Calculated properties

Formula & Symmetry & Case & Theory & Remark & Result \\
\hline
monoclinic HfO2 & P21/c, monoclinic & Au_Hf center, charge +2, spin 1/2, about C1 symmetry, nucleus: O with 1 Au at 2.07 Å and 3 Hf at 2.23 to 2.54 Å, 2.55 Å from the atom with the most spin & r²SCAN on HSE06 geometries & - & nuclear quadrupole coupling constant of ¹⁷O -7.81 MHz; net unpaired spin inside the atomic Voronoi polyhedron 0.063 electrons \\
alpha-quartz SiO2 & P3221, trigonal & Sn_Si-B_Si complex, charge 0, spin 1/2, about C1 symmetry, nucleus: O with 1 B at 1.50 Å and 1 Sn at 1.97 Å, with the most spin & PBEsol on HSE06 geometries & the sign means little, as η is near 1 & nuclear quadrupole coupling constant of ¹⁷O 6.29 MHz \\
α-Al2O3 & R-3c & N on O's site next to N on O's site, charge +1, spin 1/2, about C1 symmetry, nucleus: O with 4 Al at 1.85 to 2.00 Å, 2.68 Å from the atom with the most spin & r²SCAN on HSE06 geometries & - & nuclear quadrupole coupling constant of ¹⁷O 2.14 MHz; net unpaired spin inside the atomic Voronoi polyhedron 0.027 electrons \\
ZnGaInO4 & P2/m, monoclinic & V_In center, Ga and Zn ordered in rows, charge 0, spin 1/2, on the In site with 6 O at a mean 2.19 Å, about C1 symmetry, nucleus: O with 1 O at 1.31 Å and 1 In at 2.41 Å, part of the defect and with the most spin & PBEsol on HSE06 geometries & the state is in doubt; the sign means little, as η is near 1 & nuclear quadrupole coupling constant of ¹⁷O -13.6 MHz \\
monoclinic ZrO2 & - & Sb_Zr center, charge 0, spin 1/2, about C1 symmetry, nucleus: O with 3 Zr at 2.11 to 2.22 Å, 2.55 Å from the atom with the most spin & hybrid DFT (HSE06) & this charge is never the stable one; the sign means little, as η is near 1 & nuclear quadrupole coupling constant of ¹⁷O 0.74 MHz; EFG asymmetry parameter η 0.98 \\
ZrHfO4 & Pc, monoclinic & Cu_Hf center, polar orthorhombic phase, Hf and Zr in alternate (001) planes, charge -2, spin 1/2, about C1 symmetry, nucleus: O with 1 Cu at 1.99 Å, 1 Hf at 2.08 Å and 1 Zr at 2.09 Å, 1.99 Å from the atom with the most spin, mean of 2 alike & r²SCAN on HSE06 geometries & the sign means little, as η is near 1 & nuclear quadrupole coupling constant of ¹⁷O -2.78 MHz \\